Calculated properties

Formula  Symmetry  Theory  ΔEf [eV/atom]
Au1 Br8 Fe2 Tl1  P-1, #2  r2SCAN+U+rVV10  -0.57
Cu3Au-type MnPt3  -  DFT-r2SCAN  -0.52